DFT results

At the WC level, ordered InP0.25As0.5Sb0.25 (space group Cm) (-2.25% biaxial strain parallel to (001), zero out-of-plane strain) shows a computed band gap of 0.00 eV.
According to RPBE, AlB2-type CrB2 (space group P6/mmm) (pressurized to 16 GPa) has a net magnetic moment of 0.42 μB per atom.
At the PBEsol level, CuAuLa2Se4 (space group Pma2) (biaxial ε_∥ = -2.4%, (001) plane) shows a longest distance from Se to its first shell of neighbours of 2.971 Å and a strain normal to the (001) plane of 2.930 %.
At the PBEsol level, β-Ge3N4 (biaxial ε_∥ = -1.2%, (0001) plane) shows a volume of 12.2 Å³ per atom.
According to PBEsol, PbHfSr2O6 (space group P4/mmm) has a mean electron effective mass of 0.20 electron masses.
At the WC level, corundum-type In2O3 shows a computed band gap of 0.84 eV. As measured, In2O3 (R-3c) has a band gap of 3.0 eV (corundum type, approximate).
At the HSE06@PBE level, Al2InSb3 (space group Cm) shows a computed band gap of 1.26 eV.
At the Stillinger-Weber (force field) level, ordered ZnS0.5Se0.5 (space group P3m1) shows a lowest optical phonon at the zone centre (negative if imaginary) of 98.04 cm⁻¹.
According to optB88-vdW, ordered In0.25Ga0.75Se0.25S0.75 (space group P3m1) has a formation energy of -0.72 eV per atom.
According to rev-vdW-DF2, PbSnSe2 (space group Pmn21) has a density of 7.097 g/cm³, a mean distance to the nearest neighbour of 2.829 Å, a lattice constant a of 4.317 Å, a lattice constant b of 11.97 Å, a lattice constant c of 4.380 Å and a mean distance from the Se site to its first shell of neighbours of 3.015 Å.
According to r²SCAN, brizziite (NaSbO3) (biaxial ε_∥ = -1%, (0001) plane) has an energy relative to the unstrained cell of 2.740 meV/atom and a mean in-plane stress, positive in tension of -3.297 GPa.
At the PBE0 level, Pb3ZrTi2O9 (space group Pmm2) (+1.6% biaxial strain in the (001) plane) shows a computed smallest direct gap of 4.447 eV.